Simulation summary

ScNbSnB2 (P3m1), temperature: 1200 / PET-MAD / mean αL (300–1200 K) from uMLIP molecular dynamics 11.1 ppm/°C / difference between the highest and lowest axial thermal expansion coefficients over 300–1200 K from molecular dynamics with a universal machine-learning potential 2.4 ppm/°C